Computed values

Compound; Space group; Method; Density of states within about 0.2 eV of the Fermi level [states/eV per atom]; Mean Fermi velocity [10⁵ m/s]; Drude plasma energy (mean over directions) [eV]; Drude plasma energy (in the basal plane) [eV]; Drude plasma energy (along c) [eV]; Resistivity times mean free path, ρλ (mean over directions) [10⁻¹⁶ Ω m²]
HfTiCN; R3m; vdW-DF2; 0.327; 6.118; 5.891; 5.916; 5.842; 9.596